DFT results

Ag2 As2 Th1 in R$\bar{3}$m, rhombohedral by HSE06 hybrid DFT => net magnetic moment μ 0.00 Bohr magnetons per atom
Al1 In1 S2 Se1 in Cmc2$_{1}$, orthorhombic by r2SCAN+rVV10 => enthalpy of formation -0.95 eV atom⁻¹
Be1 C2 Li2 N4 in I$\bar{4}$2d, tetragonal by HSE06 hybrid DFT => high-frequency dielectric constant 2.65, lowest optical phonon frequency ω$_{opt}$(Γ) 84 1/cm, highest Γ-point phonon frequency including LO–TO splitting 2318 1/cm
B2 Pd3 Sr1 in P6/mmm, hexagonal, wavelength: 532, thickness: 10 by PBEsol, from the optical spectrum => Drude plasma frequency 4.44 eV
Lu1 S6 Zr3 in C2/m, monoclinic, wavelength: 633, thickness: 200 by GGA-PBEsol => lowest of the three principal plasma energies 3.15 eV, principal plasma energy ratio ħω_p,mid/ħω_p,max 0.97, reflectance at 633 nm 26 %, localized surface plasmon resonance quality factor −ε$_{1}$/ε$_{2}$ at 633 nm 0.00, CIE L* 57, CIELAB a* 2
Ba1 Cd1 O6 Ti2 in R3, rhombohedral by r2SCANh => volume per atom 12.1 Å³/atom
C4 Rh1 Sc3 in Immm, orthorhombic by r2SCAN meta-GGA => enthalpy of formation -0.61 eV atom⁻¹
lithium metaphosphate (LiPO$_{3}$) in Pna2$_{1}$, orthorhombic by r2SCAN+rVV10 => enthalpy of formation -2.46 eV atom⁻¹ [measured: LiPO3 (monoclinic, P2/c): formation enthalpy = -1254.8 kJ/mol (298 K)]
Pd6 Te2 Tl1 in I4mm, tetragonal by r2SCAN+rVV10 => mass per unit volume 10.72 g cm⁻³, energy relative to competing phases 0 meV/atom, cohesive energy per atom 4.11 eV atom⁻¹, DOS at E$_{F}$ 0.32 per eV per atom
silver diboride (AgB$_{2}$) in P$\bar{6}$m2, hexagonal by GGA-PBEsol => enthalpy of formation 0.62 eV atom⁻¹
P1 Ru1 Sc1 in Pnma, orthorhombic by r2SCAN+rVV10 => enthalpy of formation -1.25 eV atom⁻¹
zinc blende cobaltous oxide in F$\bar{4}$3m, cubic, element: Co by PBEsol+U+V (U and V by linear response) => largest atomic magnetic moment from PBEsol+U+V 2.44 μB
K1 S2 Ti1 in P6$_{3}$/mmc, hexagonal by r2SCAN meta-GGA => volume per atom 20.9 Å³/atom
RbTcO3 in Pm-3m by r2SCAN meta-GGA => photon-energy span of the optically clear window above the lowest-lying plasmon mode 0.00 eV, energy width of the hyperbolic regime 0.00 eV, CIELAB chroma 47, CIE L* 46, CIELAB a* 45, b* -12
As2 Co1 Ru1 Sr1 in I$\bar{4}$m2, tetragonal by r2SCAN meta-GGA => net magnetic moment μ 0.00 Bohr magnetons per atom
W4Os in I4/m by r2SCAN meta-GGA => net magnetic moment μ 0.00 Bohr magnetons per atom
Al1 B4 Ga1 Mo2 in P$\bar{6}$m2, hexagonal by r2SCAN meta-GGA => net magnetic moment μ 0.00 Bohr magnetons per atom
As2 Pd2 Sr1 in I4/mmm, tetragonal, wavelength: 633, thickness: 10 by GGA-PBEsol => lowest of the three principal plasma energies 4.37 eV, principal plasma energy ratio ħω_p,mid/ħω_p,max 0.75, photon-energy span of the optically clear window above the lowest-lying plasmon mode 0.00 eV, reflectance at 633 nm 51 %, localized surface plasmon resonance quality factor −ε$_{1}$/ε$_{2}$ at 633 nm 0.04, CIE L* 75
L12 Fe$_{3}$Ni in Pm$\bar{3}$m, cubic by r2SCAN meta-GGA => mass per unit volume 8.06 g cm⁻³, energy relative to competing phases 85 meV/atom, cohesive energy per atom 4.64 eV atom⁻¹, DOS at E$_{F}$ 0.97 per eV per atom
C1 I4 Y3 in C2/m, monoclinic by r2SCAN+rVV10 => net magnetic moment μ 0.00 Bohr magnetons per atom
As1 Pd1 S1 in P2$_{1}$3, cubic by GGA-PBEsol => enthalpy of formation -0.43 eV atom⁻¹
Cs4PbSe3 in Amm2 by GGA-PBE => mass per unit volume 4.32 g cm⁻³, energy relative to competing phases 45 meV/atom, cohesive energy per atom 2.62 eV atom⁻¹
Br8 Ge1 Li6 in Fm$\bar{3}$m, cubic by r2SCAN+rVV10 => mass per unit volume 3.79 g cm⁻³, energy relative to competing phases 8 meV/atom, cohesive energy per atom 3.20 eV atom⁻¹
La1 P2 Ru2 in I4/mmm, tetragonal by GGA-PBEsol => full-QHA α$_{V}$/3 at 300 K (PBEsol) 6.2 ×10⁻⁶ K⁻¹, PBEsol thermal expansion mode cancellation ratio −α$_{neg}$/α$_{pos}$ at 300 K 22 %, 0 K bulk modulus × (average linear CTE at 300 K)² from PBEsol 3.6 J/(m³ K²)